First-principles data

1. NaTiF$_4$ (Pbcn, orthorhombic): r²SCAN+U elastic constant (C11) 70.7 GPa, elastic constant (C12) 56.5 GPa, elastic constant (C13) 39.1 GPa, elastic constant (C22) 91.0 GPa, elastic constant (C23) 28.8 GPa, elastic constant (C33) 75.1 GPa
2. MnIr$_4$Ga$_3$ (Pmmm, orthorhombic): DFT (r2SCAN) elastic constant (C11) 351 GPa, elastic constant (C12) 183 GPa, elastic constant (C13) 189 GPa, elastic constant (C22) 375 GPa, elastic constant (C23) 153 GPa, elastic constant (C33) 382 GPa
3. leningradite PbCu$_3$V$_2$O$_8$Cl$_2$: DFT (r2SCAN) elastic constant (C11) 131 GPa, elastic constant (C12) 61.1 GPa, elastic constant (C13) 83.6 GPa, elastic constant (C22) 127 GPa, elastic constant (C23) 65.3 GPa, elastic constant (C33) 167 GPa
4. FeNi3Rh2 (C2/m): DFT (r2SCAN) elastic constant (C46) -13.6 GPa
5. SrMgPd (Pnma, orthorhombic): DFT (r2SCAN) elastic constant (C11) 78.2 GPa, elastic constant (C12) 34.3 GPa, elastic constant (C13) 26.2 GPa, elastic constant (C22) 68.4 GPa, elastic constant (C23) 40.4 GPa, elastic constant (C33) 58.3 GPa
6. Sc$_6$FeSn$_2$ (P$\bar{6}$2m, hexagonal): DFT (r2SCAN) elastic constant (C11) 133 GPa, elastic constant (C12) 36.1 GPa, elastic constant (C13) 56.8 GPa, elastic constant (C33) 90.8 GPa, elastic constant (C44) 58.4 GPa
7. ordered La$_3$GeTe$_{1.5}$S$_{0.5}$ (C2/m, monoclinic): r²SCAN+rVV10 elastic constant (C44) 64.9 GPa, elastic constant (C55) 29.7 GPa, elastic constant (C66) 24.7 GPa, elastic constant (C15) 18.6 GPa, elastic constant (C25) -10.8 GPa, elastic constant (C35) -9.8 GPa
8. MnC2O4·2H2O (C2/c): r²SCAN+U+rVV10 elastic constant (C44) 7.6 GPa, elastic constant (C55) 9.5 GPa, elastic constant (C66) 5.8 GPa, elastic constant (C15) -0.2 GPa, elastic constant (C25) 0.6 GPa, elastic constant (C35) 4.9 GPa
9. Bi$_2$Si$_3$O$_9$ (P6$_3$/m, hexagonal): DFT (r2SCAN) elastic constant (C11) 139 GPa, elastic constant (C12) 19.0 GPa, elastic constant (C13) 33.4 GPa, elastic constant (C33) 83.6 GPa, elastic constant (C44) 43.1 GPa
10. Cu3Ga (P63/mmc): DFT (r2SCAN) elastic constant (C11) 216 GPa, elastic constant (C12) 133 GPa, elastic constant (C13) 97.5 GPa, elastic constant (C33) 260 GPa, elastic constant (C44) 51.1 GPa
11. Ba2MgBi2 (Cmc21): r²SCAN+rVV10 elastic constant (C11) 62.7 GPa, elastic constant (C12) 20.7 GPa, elastic constant (C13) 21.8 GPa, elastic constant (C22) 47.6 GPa, elastic constant (C23) 21.2 GPa, elastic constant (C33) 35.3 GPa
12. Zr$_6$C$_5$ (C2/c, monoclinic): DFT (r2SCAN) elastic constant (C11) 385 GPa, elastic constant (C12) 89.3 GPa, elastic constant (C13) 97.0 GPa, elastic constant (C22) 379 GPa, elastic constant (C23) 97.8 GPa, elastic constant (C33) 393 GPa